DFT results

| formula | case | functional | remark | energy change from isolated reactants to adsorbed products, surface annealed [eV] |
|---|---|---|---|---|
| clean Mo(110) surface | reaction Ru(dmpd)2 → C14H21Ru* + H* (by C-H scission; Ru(dmpd)2 = bis(2,4-dimethylpentadienyl)ruthenium), 1.12 nm² of surface per supercell | r2SCAN+rVV10 | not checked against measurements | -6.17 |